DFT results

formula  space group  case  theory  remark  result
Al5W (10-10) surface  P6_322  half a layer of Al termination above WAl3  DFT-r2SCAN  -  work function 4.26 eV
cubic diamond (carbon)  -  Sn_C–Be_C center  DFT-HSE06  shallow levels aren't counted  highest stable charge 1 e; lowest stable charge -2 e
CsTmZnSe3  Cmcm  Ni on Zn's site  r²SCAN+rVV10 with HSE06 band edges  4f levels left out  transition level above valence band (+1/0) 0.26 eV; transition level below conduction band (+1/0) 2.81 eV; transition level above valence band (0/-1) 1.51 eV; transition level below conduction band (0/-1) 1.55 eV; transition level above valence band (-1/-2) 2.57 eV; transition level below conduction band (-1/-2) 0.50 eV
β-gallium(III) oxide  -  Ga_i–C_O center  DFT-HSE06  C_O–Ga_i(+7) may not be converged; shallow levels aren't counted  highest stable charge 7 e